Computed values

At the rev-vdW-DF2 level, the band of the bend of OH bonded to Si (mixed with the Si-O stretch of OH bonded to Si; motion of the slab's own bonds; the lower in wavenumber of 2 such; 4 modes per cell) at the reacting site after the step O-H* + MoOCl4 → O-MoOCl3* + HCl on low-cristobalite SiO₂(101) (single-silanol coverage: 4.9 nm⁻²) (computational cell 1.6 nm² in area) (remark: such values missed their lab check in r2SCAN+rVV10; the product may have lower forms) shows a harmonic wavenumber (intensity-weighted mean) of 872 cm-1.